Simulation summary

Compound & Case & Functional & Remark & Result \\
\hline
single Bi atom on free-standing monolayer 1H-WSe$_{2}$ with one Se of the top layer substituted by O & at the transition state for crossing the sheet & r²SCAN+rVV10 & - & z coordinate relative to the sheet's mid-plane -1.08 Å; Bader effective charge of Bi, positive for electron loss 0.63 e; μ_Bi (Hirshfeld) 0.18 μB; total magnetization 1 μB; distance of closest approach between Bi and Se atoms 2.59 Å; distance of closest approach between Bi and W atoms 2.65 Å \\
single Ti atom on S-deficient freestanding monolayer 1H-MoS$_{2}$, two neighbouring S atoms removed from the top surface & landing site for approach from below & r²SCAN+rVV10 & this method missed its lab check & z coordinate relative to the sheet's mid-plane -3.05 Å \\
one Ni atom on substrate-free monolayer 1H-MoSe$_{2}$ with a Mo-centred vacancy including three of its first-shell Se atoms (cut from the top face) & at the transition state for crossing the sheet & r²SCAN+rVV10 & the top is a crossing of two electronic states & z coordinate relative to the sheet's mid-plane -0.15 Å; Bader effective charge of Ni, positive for electron loss 0.18 e; μ_Ni (Hirshfeld) 0.30 μB; total magnetization 2 μB; distance of closest approach between Ni and Se atoms 2.25 Å; distance of closest approach between Ni and Mo atoms 2.78 Å \\
1T-ZrS$_{2}$ monolayer, free-standing, with one top-side S point vacancy and one Rh atom & landing site for approach from below & r²SCAN+rVV10 & this method missed its lab check & z coordinate relative to the sheet's mid-plane -1.54 Å \\
Bi/h-BN free-standing monolayer with a pentagon-heptagon grain boundary, tilt angle 21.8°, homoelemental B-B bonds (one Bi atom) & at the transition state for crossing the sheet & r²SCAN+rVV10 & - & z coordinate relative to the sheet's mid-plane 0.31 Å; Bader effective charge of Bi, positive for electron loss 0.25 e; μ_Bi (Hirshfeld) 0.06 μB; total magnetization 1 μB; distance of closest approach between Bi and N atoms 2.09 Å; distance of closest approach between Bi and B atoms 2.10 Å \\
single K atom on Se-deficient freestanding monolayer 1H-WSe$_{2}$, two neighbouring Se atoms removed from the top surface & landing site for approach from below & r²SCAN+rVV10 & this method missed its lab check & z coordinate relative to the sheet's mid-plane -4.23 Å \\
individual V atom on a free-standing 1H-MoS$_{2}$ membrane with a defect cut from its upper face by removing one Mo and three S atoms bonded to it & landing site for approach from below & r²SCAN+rVV10 & this method missed its lab check & z coordinate relative to the sheet's mid-plane -0.21 Å \\
one Cu atom on free-standing monolayer 1H-WSe2 with a vacancy of one W and three of its Se neighbours (cut from the upper face) & where it lands from above & r²SCAN+rVV10 & this method missed its lab check & z coordinate relative to the sheet's mid-plane -0.13 Å \\
one Zn atom on substrate-free monolayer 1H-MoS$_{2}$ with a Mo-centred vacancy including three of its first-shell S atoms (cut from the top face) & landing site for approach from below & r²SCAN+rVV10 & this method missed its lab check & z coordinate relative to the sheet's mid-plane 0.01 Å \\
Li adatom on a free-standing 1H-MoTe$_{2}$ monolayer containing a single top-layer Te vacancy & at the site where it settles coming from above & r²SCAN+rVV10 & this method missed its lab check & z coordinate relative to the sheet's mid-plane 2.28 Å \\
lone scandium atom on a free-standing one-layer GaS membrane with one missing S atom in the top face & at the site where it settles coming from above & r²SCAN+rVV10 & this method missed its lab check & z coordinate relative to the sheet's mid-plane 2.99 Å \\
single Ti atom on free-standing monolayer 1H-WS$_{2}$ with one S of the top layer substituted by O & at the site where it settles coming from above & r²SCAN+rVV10 & this method missed its lab check & z coordinate relative to the sheet's mid-plane 2.24 Å \\